Simulation summary

Compound  Space group  Case  Method  Result  measured
Ga2PtY  Cmcm, No. 63  -  DFT (r2SCAN)  heat of formation -1.02 eV per atom  -
CaBaLi2I6  Amm2, No. 38  -  DFT (r2SCAN)  ρ_calc 4.54 g cm⁻³; cohesive energy per atom 3.18 eV per atom  -
Ti2GeH  I4/mcm, No. 140  -  DFT (r2SCAN)  incompressibility 149 GPa  -
UCoGa  P-62m  -  DFT (PBE)  ρ_calc 12.24 g cm⁻³; energy relative to competing phases -27 meV atom⁻¹; cohesive energy per atom 4.96 eV per atom; density of states at the Fermi level 1.50 per eV per atom  density = 11.96 g/cm³ (300 K)
CoMn2H7  C2, No. 5  -  DFT (r2SCAN)  largest local moment 3.39 μ_B; μ_0M_s 0.00 T; ferromagnetic stabilization energy relative to the lowest competing magnetic order -152 meV per magnetic atom  -
TcTi3  Fm-3m, No. 225  NM calculation  DFT (r2SCAN)  heat of formation -0.18 eV per atom  -
CsBrF  I4/mmm, No. 139  -  r2SCAN+rVV10  computed direct band gap 2.94 eV  -
ReInO4F2  P1, No. 1  -  r2SCAN+rVV10  net spin moment 0.00 μB/atom  -
Ti2Lu5LiO12  P21/c, No. 14  -  r2SCANh  atomic volume 11.3 A^3/atom  -
Al4CoBaSi2  P4/mmm, No. 123  -  DFT (r2SCAN)  ρ_calc 4.09 g cm⁻³; energy relative to competing phases 62 meV atom⁻¹; cohesive energy per atom 4.15 eV per atom; density of states at the Fermi level 0.28 per eV per atom  -
Pd2NpSi2  I4/mmm, No. 139  -  DFT (PBE)  ρ_calc 9.80 g cm⁻³; energy relative to competing phases -110 meV atom⁻¹; cohesive energy per atom 4.96 eV per atom; density of states at the Fermi level 1.28 per eV per atom  -
Cr2HgSe3S  Imm2, No. 44  -  DFT (r2SCAN)  net spin moment 0.86 μB/atom  -
Ca5Y4Te11  R-3m  -  r2SCAN+rVV10  heat of formation -1.77 eV per atom  -
K2Co3Se4  Ibam  -  DFT (r2SCAN)  net spin moment 0.00 μB/atom  -
Y2Cr2C3  C2/m  -  DFT (PBE)  atomic volume 13.5 A^3/atom  -
ZnCoH3  Pm-3m, No. 221  -  r2SCAN linear response, Monte Carlo  Néel point calculated by the linear-response method 808 K  -
Al6Cu3Ni2  Immm, No. 71  -  DFT (r2SCAN)  heat of formation -0.38 eV per atom  -
SnPbS3  Pnma, No. 62  -  r2SCAN+rVV10  exothermicity of the O2 uptake reaction 4.24 eV per molecule; relative mass taken up as O2 in the first step 22.7 %  -
RhBO3  R-3c  -  hybrid DFT (HSE06)  computed energy gap 3.17 eV  -
CuPbF3  P63, No. 173  -  r2SCAN+rVV10  ρ_calc 7.51 g cm⁻³; energy relative to competing phases 163 meV atom⁻¹; cohesive energy per atom 3.93 eV per atom  -
GaBe2C  P-3m1, No. 164  -  DFT (r2SCAN)  ρ_calc 4.11 g cm⁻³; energy relative to competing phases 337 meV atom⁻¹; density of states at the Fermi level 0.17 per eV per atom  -
Sc2BrCl2  C2/m, No. 12  -  DFT (r2SCAN)  atomic volume 24.4 A^3/atom  -
Al2Sc3N4  P3m1, No. 156  -  DFT (r2SCAN)  net spin moment 0.00 μB/atom  -
Li3CsCl4  P-62c, No. 190  -  DFT (r2SCAN)  ρ_calc 2.07 g cm⁻³; cohesive energy per atom 3.41 eV per atom  -
BiCsTe4  P4/nbm, No. 125  -  r2SCAN+rVV10  atomic volume 38.3 A^3/atom  -
MnCsF4  P4/mmm, No. 123  -  r2SCAN+U  ρ_calc 4.35 g cm⁻³  -
AcNaCs2I6  P21/c, No. 14  -  r2SCAN+rVV10  atomic volume 45.7 A^3/atom  -
Sb3AsS6  P-1, No. 2  -  r2SCAN+rVV10  heat of formation -0.26 eV per atom  -
MoNCl3  P-1  -  DD-r2SCANH with spin-orbit coupling  computed energy gap 3.47 eV  -
In2TeS  Pm  -  r2SCAN+rVV10  incompressibility 25 GPa  -
Rh3Y  P63/mmc, No. 194  -  DFT (r2SCAN)  atomic volume 17.1 A^3/atom  -
MnNiRb2Br6  Fm-3m, No. 225  -  r2SCAN+U+rVV10  largest local moment 4.47 μ_B; μ_0M_s 0.12 T; ferromagnetic stabilization energy relative to the lowest competing magnetic order -102 meV per magnetic atom  -